Simulation summary

Calculations on V_Ti^{0} (next to 6 Se) in Hf3Ti2S2Se8 (space group P3m1) (45-atom cell, from the pure elements) with HSE06+D3(BJ) (remark: doubtful: it includes the strain energy of another functional's geometry) yield a formation energy of 5.29 eV.
With r2SCAN meta-GGA, we obtain for a neutral Sc-on-Co antisite (next to 6 Co, 1 Sc and 7 Ti) in ScTi5Co6 (space group Immm) (24-atom cell, from the pure elements) a formation energy of 2.96 eV.